Compound; Symmetry; System; Method; Remark; Result
NbSTe; R3m; free-standing 2D crystal, 1-layer slab; PBE+D3(BJ); -; "mean distance to the nearest neighbour 2.577 Å; height between the outermost atoms 3.380 Å; lattice constant a 3.483 Å"
gray antimony (Sb); -; (0001)-oriented surface, 18.4 Å thick; DFT-PBEsol; -; "mean distance to the nearest neighbour 2.915 Å; distance between the film's outermost nuclei 16.31 Å; shortest distance between two atoms 2.913 Å"
Ge4I5Br3; -; free-standing 2D crystal; DFT-PBEsol; -; "mean distance to the nearest neighbour 2.860 Å; height between the outermost atoms 3.589 Å; lattice constant a 8.231 Å; lattice constant b 14.22 Å; mean distance from I to its 3 nearest neighbours 2.974 Å; mean distance from Br to its 3 nearest neighbours 2.806 Å"
TiAl2(001) surface; Cmcm; 5.6 Å thick; DFT-PBEsol; -; "mean distance to the nearest neighbour 2.710 Å; distance between the film's outermost nuclei 3.819 Å; shortest distance between two atoms 2.686 Å"
W2Mo(010) surface; Fmmm; 8.9 Å thick; DFT-PBEsol; -; "mean distance to the nearest neighbour 2.663 Å; distance between the film's outermost nuclei 6.544 Å; shortest distance between two atoms 2.655 Å"
V2Cl(001) surface; C222; 23.0 Å thick; DFT-PBE; -; "mean distance to the nearest neighbour 2.400 Å; distance between the film's outermost nuclei 21.05 Å; shortest distance between two atoms 2.374 Å"
alpha-V2O5; Pmmn; sheet, 1 layer; PBE+D3(BJ); -; "mean distance to the nearest neighbour 1.698 Å; height between the outermost atoms 4.389 Å; lattice constant a 3.579 Å; lattice constant b 11.33 Å"
marcasite FeS2; Pnnm; (001) surface, 5.1 Å film; DFT-PBE; doubtful; "mean distance to the nearest neighbour 2.115 Å; distance between the film's outermost nuclei 3.349 Å; shortest distance between two atoms 2.059 Å"
LiCu2F5; Cmcm; (001) surface, 4.9 Å film; DFT-PBEsol; -; "mean distance to the nearest neighbour 1.873 Å; distance between the film's outermost nuclei 3.072 Å; shortest distance between two atoms 1.799 Å"
Pb2SSe(11-20) surface; R-3m; 8.6 Å thick; DFT-PBE; -; "mean distance to the nearest neighbour 2.786 Å; distance between the film's outermost nuclei 6.494 Å; shortest distance between two atoms 2.747 Å"
BAlAsSb(11-20) surface; R3m; 5.8 Å thick; DFT-PBEsol; -; "mean distance to the nearest neighbour 2.128 Å; distance between the film's outermost nuclei 4.524 Å; shortest distance between two atoms 1.736 Å"
GaBAl2As2Sb2(010) surface; Cm; 10.0 Å thick; DFT-PBEsol; -; "mean distance to the nearest neighbour 2.310 Å; distance between the film's outermost nuclei 9.120 Å; shortest distance between two atoms 2.028 Å"
BaLaBi; Imm2; (010) surface, 5.2 Å film; DFT-PBE; -; "mean distance to the nearest neighbour 3.408 Å; distance between the film's outermost nuclei 4.962 Å; shortest distance between two atoms 3.291 Å"
HfTiRuCu; P4mm; (110) surface, 6.6 Å film; DFT-PBEsol; -; "mean distance to the nearest neighbour 2.585 Å; distance between the film's outermost nuclei 4.585 Å; shortest distance between two atoms 2.490 Å"
AlCu(11-20) surface; P-6m2; 5.5 Å thick; DFT-r2SCAN; -; "mean distance to the nearest neighbour 2.469 Å; distance between the film's outermost nuclei 4.093 Å; shortest distance between two atoms 2.458 Å"
scheelite-type lead molybdenum oxide(001) surface; -; 12.0 Å thick; DFT-r2SCAN; -; "mean distance to the nearest neighbour 1.893 Å; distance between the film's outermost nuclei 10.78 Å; shortest distance between two atoms 1.731 Å"
MoRu(11-20) surface; P-6m2; 6.9 Å thick; DFT-PBE; -; "mean distance to the nearest neighbour 2.603 Å; distance between the film's outermost nuclei 5.338 Å; shortest distance between two atoms 2.571 Å"
Sr2PdO3; -; slab cut parallel to the (001) plane, ca. 13 Å thick, outermost strontium exchanged for lead; DFT-PBEsol; -; "mean distance to the nearest neighbour 2.169 Å; height between the outermost atoms 10.33 Å; distance from a replaced site to the nearest atom of the rest of the film 2.544 Å"
Nb2O5; Pmmn; (010) surface, 6.4 Å film; DFT-r2SCAN; -; "mean distance to the nearest neighbour 1.866 Å; distance between the film's outermost nuclei 4.596 Å; shortest distance between two atoms 1.810 Å"
FeNiB2(010) surface; Amm2; 8.8 Å thick; DFT-PBE; -; "mean distance to the nearest neighbour 1.934 Å; distance between the film's outermost nuclei 7.218 Å; shortest distance between two atoms 1.734 Å"
matlockite-type BaFCl(100) surface; P4/nmm; 6.5 Å thick; DFT-r2SCAN; -; "mean distance to the nearest neighbour 2.738 Å; distance between the film's outermost nuclei 4.494 Å; shortest distance between two atoms 2.505 Å"
La2AgCuSi2(11-20) surface; P-6m2; 4.2 Å thick; DFT-PBEsol; -; "mean distance to the nearest neighbour 2.579 Å; distance between the film's outermost nuclei 2.515 Å; shortest distance between two atoms 2.317 Å"
SnSiO4(100) surface; Pmn2_1; 8.9 Å thick; DFT-PBEsol; -; "mean distance to the nearest neighbour 1.813 Å; distance between the film's outermost nuclei 8.242 Å; shortest distance between two atoms 1.643 Å"
B20 manganese silicide(001) surface; -; 9.0 Å thick; DFT-PBE; -; "mean distance to the nearest neighbour 2.341 Å; distance between the film's outermost nuclei 7.638 Å; shortest distance between two atoms 2.300 Å"
Ta2SiS2; R-3m; free-standing 2D crystal, 2L; PBE+D3(BJ); -; "mean distance to the nearest neighbour 2.501 Å; height between the outermost atoms 14.49 Å; mean spacing of the layers 8.579 Å"
InScO3(11-20) surface; R3c; 5.4 Å thick; DFT-PBEsol; -; "mean distance to the nearest neighbour 2.034 Å; distance between the film's outermost nuclei 4.575 Å; shortest distance between two atoms 1.982 Å"
Hg5S3Se2; R3m; (11-20) surface, 8.5 Å film; DFT-PBEsol; -; "mean distance to the nearest neighbour 2.501 Å; distance between the film's outermost nuclei 7.042 Å; shortest distance between two atoms 2.444 Å"
MoTe2; P21/m; sheet, 2 layers; PBE+D3(BJ); -; "mean distance to the nearest neighbour 2.732 Å; height between the outermost atoms 10.79 Å; mean spacing of the layers 6.676 Å"
CoFe; Cmmm; (100) surface, 8.3 Å film; DFT-PBEsol; -; "mean distance to the nearest neighbour 2.362 Å; distance between the film's outermost nuclei 6.913 Å; shortest distance between two atoms 2.334 Å"
In2O3; C2/m; (001) surface, 13.2 Å film; DFT-PBEsol; -; "mean distance to the nearest neighbour 2.128 Å; distance between the film's outermost nuclei 11.06 Å; shortest distance between two atoms 2.066 Å"
Ni2GeSi(001) surface; P2_1/m; 11.5 Å thick; DFT-PBE; -; "mean distance to the nearest neighbour 2.313 Å; distance between the film's outermost nuclei 10.46 Å; shortest distance between two atoms 2.270 Å"
wurtzite AlSb; P63mc; (10-10) surface, 15.0 Å film; DFT-PBEsol; -; "mean distance to the nearest neighbour 2.648 Å; distance between the film's outermost nuclei 13.14 Å; shortest distance between two atoms 2.585 Å"